* Ga3 Nb12 O36 Sb1 (space group Cm, No. 8): r2SCANh computed band-gap energy (incl. SOC) 3.03 eV, density ρ 5.20 g/cm3, E$_{compound}$ − E$_{competing}$ phases 92 meV per atom
* Sr5SnNb36O96 (space group C2): HSE06 computed band-gap energy (incl. SOC) 2.74 eV
* Sr8Pt7GeTe8O48 (space group P312): r2SCANh computed band-gap energy (incl. SOC) 3.71 eV, density ρ 6.47 g/cm3, E$_{compound}$ − E$_{competing}$ phases 1 meV per atom
* Hg1 Mg15 S32 Zn16 (space group I$\bar{4}$m2, No. 119): r2SCANh computed band-gap energy (incl. SOC) 3.62 eV, density ρ 3.23 g/cm3, E$_{compound}$ − E$_{competing}$ phases 31 meV per atom
* Al53 Ga1 N54 (space group R3, No. 146): HSE06 computed band-gap energy (incl. SOC) 5.54 eV
* Al8 F1 H47 Li8 Rb16 (space group P1, No. 1): r2SCANh computed band-gap energy (incl. SOC) 3.74 eV, density ρ 2.44 g/cm3, E$_{compound}$ − E$_{competing}$ phases 1 meV per atom
* Cd1 O16 Pb15 (space group Cm, No. 8): HSE06+D3 computed band-gap energy (incl. SOC) 2.80 eV, density ρ 9.81 g/cm3, E$_{compound}$ − E$_{competing}$ phases 42 meV per atom
* Ba8CrRh7F40 (space group P-1): HSEsol computed band-gap energy (incl. SOC) 3.25 eV, density ρ 5.58 g/cm3, E$_{compound}$ − E$_{competing}$ phases 46 meV per atom